First-principles data

orthorhombic Mn2Si2O7 (Cmcm) by r²SCAN+U → mean Bader charge (Mn) 1.91 e, mean Bader charge (Si) 3.32 e, mean Bader charge (O) -1.49 e
Ni7GeSb2P2 (I4/mmm) by r²SCAN → mean Bader charge (Ni) -0.03 e, mean Bader charge (Ge) 0.16 e, mean Bader charge (Sb) 0.28 e, mean Bader charge (P) -0.25 e
tetragonal Pd4Zn3Si (I4/mmm) by r²SCAN → mean Bader charge (Pd) -0.52 e, mean Bader charge (Zn) 0.50 e, mean Bader charge (Si) 0.57 e
monoclinic Cs2Sn2SeS2 (C2/m) by r²SCAN+rVV10 → mean Bader charge (Cs) 0.79 e, mean Bader charge (Sn) 0.85 e, mean Bader charge (Se) -1.03 e, mean Bader charge (S) -1.12 e
tetragonal SrAg6Al2 (P4/mmm) by r²SCAN → mean Bader charge (Sr) 1.40 e, mean Bader charge (Ag) -0.45 e, mean Bader charge (Al) 0.66 e
monoclinic Mg3InSn2 (C2/c) by r²SCAN → mean Bader charge (Mg) 1.43 e, mean Bader charge (In) -1.10 e, mean Bader charge (Sn) -1.59 e
hexagonal La2PdCuGe2 (P-6m2) by r²SCAN → mean Bader charge (La) 1.59 e, mean Bader charge (Pd) -0.91 e, mean Bader charge (Cu) -0.41 e, mean Bader charge (Ge) -0.93 e
monoclinic Y2Mg3Pd2 (C2/m) by r²SCAN → mean Bader charge (Y) 1.51 e, mean Bader charge (Mg) 1.12 e, mean Bader charge (Pd) -3.11 e
RbEu2I5 (P21/c) by r²SCAN+rVV10 → mean Bader charge (Rb) 0.83 e, mean Bader charge (Eu) 1.48 e, mean Bader charge (I) -0.76 e
K2NaAs (P63/mmc) by r²SCAN+rVV10 → mean Bader charge (K) 0.70 e, mean Bader charge (Na) 0.75 e, mean Bader charge (As) -2.14 e
cubic MoCr4Ir (F-43m) by r²SCAN → mean Bader charge (Mo) 0.36 e, mean Bader charge (Cr) 0.25 e, mean Bader charge (Ir) -1.36 e
trigonal RbLiThCl6 (P-31c) by r²SCAN+rVV10 → mean Bader charge (Rb) 0.89 e, mean Bader charge (Li) 0.92 e, mean Bader charge (Th) 2.63 e, mean Bader charge (Cl) -0.74 e
orthorhombic Co2NiGa8 (Cmmm) by r²SCAN → mean Bader charge (Co) -0.54 e, mean Bader charge (Ni) -0.39 e, mean Bader charge (Ga) 0.18 e
monoclinic AgTi2Se4 (P2/m) by r²SCAN → mean Bader charge (Ag) 0.45 e, mean Bader charge (Ti) 1.67 e, mean Bader charge (Se) -0.95 e
COS (R3m) by r²SCAN+rVV10 → mean Bader charge (C) 0.57 e, mean Bader charge (O) -1.17 e, mean Bader charge (S) 0.59 e
monoclinic K2Na2Gd4Nb2O13 (C2/c) by r²SCAN → mean Bader charge (K) 0.84 e, mean Bader charge (Na) 0.87 e, mean Bader charge (Gd) 2.16 e, mean Bader charge (Nb) 2.70 e, mean Bader charge (O) -1.34 e